First-principles data

H2* + O* → OH* + H* step on the Si-terminated (110) facet of Mo3Si by harmonic transition-state theory on optB88-vdW//rev-vdW-DF2 (remark: the same calculation in rev-vdW-DF2 missed its lab check on barriers) → log10 of the forward rate constant in s⁻¹ at 200 °C, per site at unit coverages 7.6, log10 of the forward rate constant in s⁻¹ at 300 °C, per site at unit coverages 8.5, log10 of the forward rate constant in s⁻¹ at 400 °C, per site at unit coverages 9.1, log10 of the reverse rate constant in s⁻¹ at 300 °C, per site at unit coverages 10.2
single gas-phase pair of neutral O and Ta atoms, lowest electronic state found, head-on collision, by centre-of-mass energy by scalar-relativistic Hartree-Fock (remark: not checked against measurements; lacks spin-orbit coupling, which matters here) → turning-point distance for a collision energy of 1 eV 1.366 angstrom, turning-point distance for a collision energy of 3 eV 1.325 angstrom, turning-point distance for a collision energy of 10 eV 1.224 angstrom, turning-point distance for a collision energy of 30 eV 1.072 angstrom, turning-point distance for a collision energy of 100 eV 0.866 angstrom
single gas-phase pair of neutral O and Te atoms, lowest electronic state found, relative to the separate atoms by scalar-relativistic LDA (remark: not checked against measurements) → interaction energy at a separation of 0.5 Å 839.5 eV, interaction energy at a separation of 0.6 Å 470.4 eV, interaction energy at a separation of 0.7 Å 278.3 eV, interaction energy at a separation of 0.8 Å 172.9 eV, interaction energy at a separation of 0.9 Å 109.5 eV, interaction energy at a separation of 1 Å 65.65 eV
AlN(0001) with 0.75 ML NH2 + 0.25 ML NH3 on the surface Al atoms, reaction N-H* + HfCl4 → N-HfCl3* + HCl, 1.00 nm² cell, gas at 10 Pa by transition-state theory on r²SCAN+rVV10 (remark: not checked against measurements; the polar slab has an unscreened field) → Arrhenius desorption energy E_des of the gaseous product, T = 250 °C 0.37 eV, log10 of the frequency factor for desorption of the gaseous product in s⁻¹ at 250 °C 14.8, decadic logarithm of the rate constant for release of the gaseous product from the surface in s⁻¹ at 250 °C 11.3
amorphous In-Ga oxide (In:Ga = 3:1), O atom (neighbours Ga at 1.83 Å (which has 4 O), Ga at 1.87 Å (4 O), In at 2.27 Å (6 O); 2.13 Å from the defect) at an O vacancy (charge +2; the missing O was bonded to 1 In and 2 Ga; nearest metals Ga at 2.0 Å, Ga at 2.1 Å, In at 2.2 Å, Ga at 3.2 Å and In at 3.2 Å), 1 eV broadening, energy scale calibrated to ZnO's measured peak by r²SCAN with half a core hole (remark: not checked against measurements; a learned potential made the glass) → O K-edge σ_abs at peak 1 of 4 1.09 Mb, peak absorption cross section at the oxygen K edge (2nd peak out of 4) 1.29 Mb, O K-edge XANES peak cross-section (peak 3 of 4) 0.83 Mb, oxygen K-edge X-ray absorption cross section at peak 4 of 4 0.42 Mb
gaseous GaF2Cl by PBE0-D3(BJ) → dipole moment μ 1.07 D, energy of the highest-lying occupied molecular orbital -10.13 eV, calculated H-L gap 7.81 eV, ZPVE 14.4 kJ/mol, standard entropy S° at 298 K 312 J/(mol K), harmonic wavenumber of the strongest infrared band 742 cm-1
Pd adatom on free-standing 1H-MoS2 monolayer with a Mo monovacancy, where it lands, in a periodic sheet of 80 atoms by HSE06+rVV10 on r²SCAN+rVV10 geometries → E_HOMO − E_vac (atom side) -5.76 eV, LUMO energy relative to the vacuum level on the atom's side -4.84 eV
SiH3Br_ads → SiH3_ads + Br_ads on silicon-terminated tetragonal WSi2(112) by r²SCAN+rVV10//rev-vdW-DF2 (remark: the same calculation in rev-vdW-DF2 missed its lab check) → intrinsic activation energy of the surface step, from the adsorbed reactant 0.25 eV, apparent activation energy relative to the gas-phase reactant -0.17 eV
tetragonal (P42/nmc) phase of ZrO2 doped with Mg on 3.12% of cation sites, with 1.56% of the O sites vacant for charge compensation, clamped to the polar phase's (111) plane at +1% biaxial strain, in its own lowest orientation, one quasi-random Zr31MgO63 cell by PBEsol (remark: not checked against measurements) → ⟨ε_∞⟩ 5.47
BeSe (F-43m, no. 216), shear displacement of 1/2[1-10] across the (110) slip plane by HSE06 on r²SCAN geometries (remark: not checked against measurements) → unstable stacking energy, atoms relaxed only perpendicular to the fault plane 1601 mJ/m²
β-Si3N4, Pd at an interstitial site (Pd_i) by DD-RSH-CAM → nearest-neighbour Pd–N distance, charge state +2 2.39 angstrom, nearest-neighbour Pd–N distance, charge state +1 2.40 angstrom, nearest-neighbour Pd–N distance, charge state 0 2.42 angstrom, nearest-neighbour Pd–Si distance, charge state -2 2.40 angstrom
e + ReO → Re+ + O- + e (ion-pair production, gas phase) by B2GP-PLYP-D3(BJ)//ωB97X-D3(BJ) (remark: not checked against measurements; a ground state's spin is unsure; lacks the spin-orbit correction) → minimum energy thermochemically required for the reaction at 0 K 11.51 eV
gaseous Zn(SMe), name: (methanethiolato)zinc by r²SCAN-D4//ωB97X-D3(BJ) (remark: not checked against measurements) → vertical ionization energy 7.99 eV, adiabatic ionization energy 7.91 eV, vertical electron affinity 1.37 eV, adiabatic electron affinity (AEA) 1.55 eV, anion vertical electron detachment energy (VEDE) 1.83 eV
HfZrO4 (P21, no. 4), W-for-Zr substitution (W_Zr), an ordered alloy by r2SCAN → nearest-neighbour W–O distance, charge state +2 1.83 angstrom, distance of the W atom from the lattice site, charge +2 0.04 angstrom, nearest-neighbour W–O distance, charge state -2 2.10 angstrom, distance of the W atom from the lattice site, charge -2 0.55 angstrom, nearest-neighbour W–O distance, charge state -3 2.04 angstrom, distance of the W atom from the lattice site, charge -3 0.76 angstrom
gaseous ZnMe2(NHMe2), name: (dimethylamine)dimethylzinc by binary-encounter-Bethe (BEB) theory on Hartree-Fock orbitals with an ωB97M-V threshold (remark: not checked against measurements) → ionization rate constant K_iz for Maxwellian electrons at T_e = 2 eV 4.8e-16 m³/s, ionization rate constant K_iz for Maxwellian electrons at T_e = 3 eV 3.5e-15 m³/s, ionization rate constant K_iz for Maxwellian electrons at T_e = 5 eV 2.2e-14 m³/s, ionization rate constant K_iz for Maxwellian electrons at T_e = 10 eV 1.1e-13 m³/s
the (-211) twin boundary in monoclinic HfO2 by PBEsol (remark: not checked against measurements) → interfacial energy of the grain boundary 1.407 J/m2
RuSi (Pm-3m, no. 221), off-center substitutional C at the Si site by RPBE (remark: not checked against measurements) → formation energy relative to the most stable C site in the extreme Ru-rich limit, where a native defect has zero formation energy 0.00 eV, formation energy relative to the most stable C site in the extreme Si-rich limit, where a native defect has zero formation energy 1.41 eV, relative formation energy of C (most stable site = 0) at chemical potentials midway between the two limits 0.17 eV
AlCl3 adsorbed on Br-terminated Si(100)-(2×1) with one Br per dimer atom, coverage 0.85 per nm², intact by RPA@PBEsol//r²SCAN+rVV10 (remark: not checked against measurements; counts from the monomer, though the vapour can be largely dimers) → adsorbate binding energy E_b (more negative = stronger binding) -0.38 eV
gas-phase dissociation YCp3⁻ → YCp2 + Cp⁻ by ωB97M-V//ωB97X-D3(BJ) (remark: not checked against measurements; more diffuse functions might bind the anion more) → dissociation energy at 0 K 2.64 eV
bcc Mo(110) / CrB-type HfAl(001) junction, listed from the bottom up, matched at 12:5 surface cells, strained by up to 2.6%, close-packed rows parallel by r2SCAN (remark: an idealized interface) → interlayer separation at the Mo/HfAl interface, Mo underneath 2.28 angstrom, minimum Mo-Al interatomic distance, lower Mo to upper HfAl 2.54 angstrom, minimum Mo-Hf interatomic distance, lower Mo to upper HfAl 2.80 angstrom
F-decorated O vacancy near the interface of amorphous HfO2 on amorphous InGaZnO4, 1.0 Å into the amorphous InGaZnO4 from interface 1 by HISS (remark: one site in one model; shallow levels aren't counted; includes a wider rearrangement of the stack) → Fermi-level-independent charge state in the band gap of amorphous InGaZnO4 1 e
hafnon (HfSiO4), Y-for-Hf substitution (Y_Hf), charge -1, atom: Hf with 8 O at 2.09 to 2.33 Å, 3.6 Å from the defect by HSE06 ΔSCF on r²SCAN geometries (remark: such values missed their lab check, which had only other elements; the frozen core may make Hf's shifts 10 to 20% too large) → binding-energy shift of the Hf 4f photoemission peak from its position in the defect-free material -0.34 eV
bare MgO(100), O atom (bonded to H and O, and to Mg of the surface; donating an H bond to O; one of 2 alike) of intact adsorbed H2O2, coverage 0.71 per nm² by r²SCAN ΔSCF on r²SCAN+rVV10 geometries (remark: less sure, as electrons probably drifted into a level that the hole pulls down) → O 1s BE (vs. E_vac of the adsorbate-free surface, one-point calibration to experiment) 537.65 eV, O 1s BE shift from the substrate signal 3.78 eV, final-state component of the O 1s CLS (referenced to the substrate line) 0.54 eV
BCl3/θ-TaN(0001), bare Ta termination, coverage 1.12 per nm², reacted: split into BCl2 (on Ta) and Cl (on Ta), 1 B-Cl bond opened by r²SCAN+rVV10 (remark: this method missed its lab check; the surface is metastable, as it has a lower form; other products may be lower) → energy change on reactive adsorption of the gas-phase molecule (negative if exothermic) -4.60 eV